According to DFT (r2SCAN), Y2Ni2Ga (space group #71) has a length of lattice vector a of 4.172 Å, a cell parameter along the b axis of 5.325 Å, a lattice constant c of 8.264 Å, a crystal density of 6.601 g/cm³, a mean nearest-neighbour (NN) spacing of 2.636 Å and a shortest interatomic distance of 2.480 Å.
At the DFT (r2SCAN) level, Zn2WMoN4 (space group #187) shows a length of lattice vector a of 2.904 Å, a lattice constant c of 10.73 Å, a crystal density of 9.884 g/cm³, a mean nearest-neighbour (NN) spacing of 2.132 Å and a shortest interatomic distance of 2.116 Å.
According to DFT (r2SCAN), Fischer's salt (K3CoN6O12) has a length of lattice vector a of 10.43 Å. In experiments on it, a = 10.47 Å (J2_1 or related cubic structure).
At the DFT (r2SCAN) level, mercury on the germanium site (HgGe) in SnGe3Te4 (space group #160) (1 in every 12 substituted) shows a length of lattice vector a of 8.554 Å and a lattice volume change on a per-atom basis of 0.986 %.
At the DFT-PBEsol level, vanadium on the manganese site in Ti2MnFePt2Ga2 (space group #115) (1 in every 4 substituted) shows a length of lattice vector a of 4.250 Å, a lattice constant c of 6.038 Å, a ⟨dNN⟩ (dopant site, 8-fold coordination) of 2.660 Å and a lattice volume change on a per-atom basis of 1.042 %.
At the DFT (r2SCAN) level, aluminum on the mercury site (AlHg) in HgZnSTe (space group #115) (x_Al = 12.5%) shows a length of lattice vector a of 4.236 Å, a lattice constant c of 12.02 Å, a ⟨dNN⟩ (dopant site, 4-fold coordination) of 2.461 Å and a lattice volume change on a per-atom basis of -0.392 %.
According to DFT (r2SCAN), Fe3Co3PdNi9 (space group #6) has a length of lattice vector a of 7.026 Å, a cell parameter along the b axis of 3.547 Å and a lattice constant c of 7.141 Å.
At the DFT (r2SCAN) level, Ga3AlNAs3 (space group #25) shows a length of lattice vector a of 3.778 Å, a cell parameter along the b axis of 3.840 Å and a lattice constant c of 10.54 Å.
According to DFT (r2SCAN), hafnium on the titanium site (HfTi) in MgTiCu4In2 (space group #123) (1 in every 4 substituted) has a length of lattice vector a of 4.441 Å, a lattice constant c of 6.257 Å, a ⟨dNN⟩ (dopant site, 8-fold coordination) of 2.727 Å and a lattice volume change on a per-atom basis of 1.079 %.
At the DFT (r2SCAN) level, arsenic on the nitrogen site (AsN) in MgHf3N (space group #63) (x_As = 16.7%) shows a length of lattice vector a of 3.358 Å, a cell parameter along the b axis of 11.77 Å, a lattice constant c of 9.364 Å, a ⟨dNN⟩ (dopant site, 6-fold coordination) of 2.538 Å and a lattice volume change on a per-atom basis of 4.256 %.
According to DFT (r2SCAN), La5Y3S8 (space group #166) has a length of lattice vector a of 8.072 Å and a lattice constant c of 20.25 Å.
According to DFT-PBEsol, palladium on the nickel site (PdNi) in HfPtNi4 (space group #216) (1 in every 16 substituted) has a length of lattice vector a of 6.714 Å, a ⟨dNN⟩ (dopant site, 6-fold coordination) of 2.436 Å and a lattice volume change on a per-atom basis of 1.764 %.
According to DFT (r2SCAN), zinc on the indium site (ZnIn) (site 3 of 5) in In5Ga3P8 (space group #8) (1 in every 15 substituted) has a length of lattice vector a of 6.987 Å, a cell parameter along the b axis of 4.035 Å, a lattice constant c of 26.64 Å, a ⟨dNN⟩ (dopant site, 4-fold coordination) of 2.363 Å and a lattice volume change on a per-atom basis of -1.193 %.
According to hybrid DFT (HSE06), Cd substituting for Hg in Ag2HgI4 (space group P-42m) (16.7% Cd) has a length of lattice vector a of 6.592 Å, a lattice constant c of 6.381 Å, a ⟨dNN⟩ (dopant site, 4-fold coordination) of 2.822 Å and a lattice volume change on a per-atom basis of 0.046 %.
At the DFT-PBEsol level, S substituting for O in La4O (space group R-3m) (1 in 7) shows a length of lattice vector a of 7.295 Å, a lattice constant c of 8.958 Å, a ⟨dNN⟩ (dopant site, 6-fold coordination) of 2.800 Å and a lattice volume change on a per-atom basis of 3.915 %.
According to hybrid DFT (HSE06), CaPbHf2O6 (space group Imm2) has a length of lattice vector a of 5.791 Å, a cell parameter along the b axis of 8.064 Å and a lattice constant c of 5.744 Å.
According to DFT (r2SCAN), Y5ScCu4 (space group #123) has a length of lattice vector a of 3.466 Å, a lattice constant c of 18.70 Å, a crystal density of 5.495 g/cm³, a mean nearest-neighbour (NN) spacing of 3.036 Å and a shortest interatomic distance of 2.983 Å.
According to DFT-PBEsol, Zr2AuZn (space group Fmmm) has a length of lattice vector a of 5.937 Å, a cell parameter along the b axis of 5.981 Å, a lattice constant c of 8.250 Å, a crystal density of 10.09 g/cm³, a mean nearest-neighbour (NN) spacing of 2.948 Å and an average distance from Zn to its 12 nearest neighbors of 2.959 Å.
According to DFT (r2SCAN), Nb substituting for V in Ti3VC2P2 (space group P3m1) (1 in 4) has a length of lattice vector a of 3.170 Å, a lattice constant c of 11.34 Å, a ⟨dNN⟩ (dopant site, 3-fold coordination) of 2.194 Å and a lattice volume change on a per-atom basis of 1.530 %.
At the hybrid DFT (HSE06) level, Ba2SrS3 (space group Immm) shows a length of lattice vector a of 4.436 Å, a cell parameter along the b axis of 6.303 Å, a lattice constant c of 13.35 Å, a crystal density of 4.079 g/cm³, a mean nearest-neighbour (NN) spacing of 3.103 Å and a shortest interatomic distance of 3.063 Å.
According to DFT (r2SCAN), gallium on the magnesium site (GaMg) in Mg2InSbN4 (space group #31) (1 in every 16 substituted) has a length of lattice vector a of 6.849 Å, a cell parameter along the b axis of 5.928 Å, a lattice constant c of 5.492 Å, a ⟨dNN⟩ (dopant site, 4-fold coordination) of 1.980 Å and a lattice volume change on a per-atom basis of 0.090 %.
According to DFT (r2SCAN), Sr2CuGa (space group #160) has a length of lattice vector a of 4.392 Å and a lattice constant c of 24.14 Å.
At the DFT (r2SCAN) level, Zr2NbSb (space group #123) shows a length of lattice vector a of 3.669 Å, a lattice constant c of 6.277 Å, a crystal density of 7.802 g/cm³, a mean nearest-neighbour (NN) spacing of 3.028 Å and an average distance from Zr to its 10 nearest neighbors of 3.054 Å.
At the DFT (r2SCAN) level, Pb substituting for Sn (6-fold site) in Ir2PdSn4 (space group R-3m) (1 in 16) shows a length of lattice vector a of 4.217 Å, a lattice constant c of 28.25 Å, a ⟨dNN⟩ (dopant site, 6-fold coordination) of 2.858 Å and a lattice volume change on a per-atom basis of 0.601 %.
At the DFT (r2SCAN) level, Nb substituting for Ta in ZrTa4 (space group I4/m) (1 in 20) shows a length of lattice vector a of 7.545 Å, a lattice constant c of 3.334 Å, a ⟨dNN⟩ (dopant site, 14-fold coordination) of 3.102 Å and a lattice volume change on a per-atom basis of -0.025 %.
According to DFT (r2SCAN), Ag2CuSnSe4 (space group I-4) has a length of lattice vector a of 5.962 Å, a lattice constant c of 11.47 Å, a crystal density of 5.816 g/cm³, a mean nearest-neighbour (NN) spacing of 2.470 Å and a shortest interatomic distance of 2.387 Å.
At the DFT (r2SCAN) level, a substitutional fluorine impurity (FSi) (site 2 of 3) in open-framework silicon (Si24) (1 in every 36 substituted) shows a length of lattice vector a of 3.813 Å, a cell parameter along the b axis of 10.54 Å, a lattice constant c of 12.78 Å, a ⟨dNN⟩ (dopant site, 4-fold coordination) of 2.695 Å and a lattice volume change on a per-atom basis of -1.473 %.
At the DFT (r2SCAN) level, Ag3SiTe4 (space group #121) shows a length of lattice vector a of 6.243 Å and a lattice constant c of 12.53 Å.
At the DFT (r2SCAN) level, Zn3PBrI2 (space group #6) shows a length of lattice vector a of 6.881 Å, a cell parameter along the b axis of 4.089 Å and a lattice constant c of 7.105 Å.
According to DFT (r2SCAN), Mg substituting for Ag (site 2 of 2) in BeAg2GeO4 (space group I-4) (1 in 8) has a length of lattice vector a of 4.916 Å, a lattice constant c of 7.721 Å, a ⟨dNN⟩ (dopant site, 4-fold coordination) of 2.151 Å and a lattice volume change on a per-atom basis of -1.210 %.
According to DFT (r2SCAN), IrNiGe2Si2 (space group #166) has a length of lattice vector a of 4.005 Å and a lattice constant c of 19.73 Å.
According to DFT (r2SCAN), copper on the vanadium site (Cu_V) in VRh3 (space group #221) (1 in every 8 substituted) has a length of lattice vector a of 3.772 Å, a ⟨dNN⟩ (dopant site, 12-fold coordination) of 2.691 Å and a lattice volume change on a per-atom basis of -0.116 %.